Mn2AuC(11-20) slab (space group R-3m), d_slab = 8.6 Å
functional: PBEsol+DMFT
largest persistent d-electron local moment in the paramagnet: 3.142 μ_B
largest instantaneous d-electron local moment: 3.388 μ_B

Co2PtNi2, (10-11)-cut slab, thickness t ≈ 9 Å (ordered-cell indices), Pd substitution at the outermost Co sites
functional: DFT-r2SCAN
magnetic moment per atom: 1.0 Bohr magnetons per atom

YC3O6H3 (space group R3m), Br substituting for O (2-fold site), 1 in 12
functional: DFT-PBEsol
total spin moment ms of the cell: 1 μ_B
largest local spin magnetic moment μ_spin: 0.168 μ_B

Lu3Te2SeH3 (space group R32)
functional: DFT-HSE06
cell volume per atom: 18 Å3/atom

WS2O (space group Cmme)
functional: DFT-HSE06
remark: doubtful: it relaxed to a cell whose proportions differ from the given one's by over 8%
cell volume per atom: 26 Å3/atom

1T-TiS2 (space group P-3m1), Re substituting for Ti, 1 in 9
functional: HSE06+D3(BJ)
computed energy separation between the highest filled and lowest empty states: 0.000 eV

Sn3Ge8Si (space group Pmm2), Al_Ge (site 5 of 8), on 1 of 16 sublattice sites
functional: DFT-PBEsol
average DOS within approximately ±0.4 eV of the Fermi level: 0.136 states/eV per atom

NbPtSi (space group Pnma), Ag_Pt, on 1 of 8 sublattice sites
functional: DFT-r2SCAN
substitutional energy: 2.3 eV

VIr2Co (space group P4/mmm), neutral Ir vacancy, 32-atom cell
functional: r²SCAN+SOC
average DOS within approximately ±0.4 eV of the Fermi level: 0.735 states/eV per atom

YFeGe2(11-20) slab (space group R-3m), d_slab = 8.0 Å
functional: DFT-r2SCAN
remark: not the ground state
magnetic moment per atom: 0.6 Bohr magnetons per atom

HfTiN2O (space group I4mm)
functional: DFT-HSE06
computed max. energy gap near EF: 2.136 eV
computed energy separation between the highest filled and lowest empty states: 2.136 eV

In5Ga3PAs7 (space group Pmm2), Zn_Ga (next to 3 As and 1 P), on 1 of 6 sublattice sites
functional: DFT (LDA)
remark: doubtful: it includes the strain energy of another functional's geometry
substitutional energy: 0.7 eV

CaCu2Si(10-10) slab (space group R-3m), d_slab = 4.7 Å
functional: PET-OMAD-S (machine-learned potential)
γ_surf: 1.1 J/m^2

CoNi7Si2Ge2 (space group Pm), Al_Si (next to 10 Ni), on 1 of 4 sublattice sites
functional: TM
remark: doubtful: it includes the strain energy of another functional's geometry
substitutional energy: 0.3 eV

Mg4Pt5Cu (space group P4/mmm), neutral Cu_Mg (site 1 of 2), 40-atom supercell, elemental reference states
functional: DFT-PBEsol
defect formation enthalpy ΔHf: 1.4 eV

AgAu3O4 (space group P-1)
functional: MACE-MPA-0 (machine-learned potential)
formation energy: -0.2 eV/atom

cubic AsB, Zn atom occupying a B lattice site, on 1 of 16 sublattice sites
functional: DFT-HSE06
remark: doubtful: it includes the strain energy of another functional's geometry
substitutional energy: 2.0 eV

RhCo3 (space group R-3m)
functional: MACE-MPA-0 (machine-learned potential)
elastic stiffness constant C44: 88.52 GPa
polycrystalline Poisson's ratio ν (Hill average): 0.281

Ti4ZnInN2 (space group P-6m2)
functional: DFT-r2SCAN
average DOS within approximately ±0.4 eV of the Fermi level: 0.445 states/eV per atom

Y3Au4Si4 (space group Immm)
functional: DFT-HSE06
formation energy: -0.8 eV/atom

Mg4YCu (space group Cmmm)
functional: DFT (LDA)
average DOS within approximately ±0.4 eV of the Fermi level: 0.507 states/eV per atom

MoNi2Si2(100) slab (space group P4/mbm), d_slab = 6.7 Å
functional: HISS
remark: doubtful: it includes the strain energy of another functional's geometry
γ_surf: 2.7 J/m^2

AuCu(001) slab (space group I41/amd), d_slab = 12.0 Å
functional: vdW-DF3-opt2
WF: 5.1 eV

Mn5Fe2 (space group C2/c)
functional: PET-OMat-S (machine-learned potential)
remark: without LO-TO splitting
maximum zone-center phonon frequency (no LO-TO splitting): 289 cm-1

Y2C3N6 (space group P-1), Pd substituting for Y, 1 in 6
functional: DFT-r2SCAN
substitutional energy: 9.3 eV

Pd3Ni (space group I4/mmm), (100) surface, 7.6 Å film
functional: vdW-DF-cx
magnetic moment per atom: 0.4 Bohr magnetons per atom

Pb4SnTe5(100) slab (space group I4/mmm), d_slab = 4.5 Å
functional: DFT-HSE06
ionisation energy: 4.9 eV

Sc3CoIn2 (space group P4/mmm)
functional: LDA+SOC
average DOS within approximately ±0.2 eV of the Fermi level: 0.698 states/eV per atom
largest local spin magnetic moment μ_spin: 0.414 μ_B
largest absolute orbital contribution to an atom's magnetic moment: 0.023 μ_B

SrMg2AsP (space group Cmmm)
functional: TPSS
cell volume per atom: 24 Å3/atom

Ta2MnFe(110) slab (space group P4/mmm), d_slab = 8.6 Å
functional: DFT-r2SCAN
γ_surf: 2.8 J/m^2

Au3Sn2Bi(010) slab (space group P21/m), d_slab = 6.3 Å
functional: DFT-HSE06
computed energy gap: 0.0 eV

Sc2Co3CuAu3 (space group Cm)
functional: DFT-r2SCAN
average nearest-neighbor distance around Cu (CN = 13): 2.859 Å
average nearest-neighbor distance around Au (CN = 13): 2.879 Å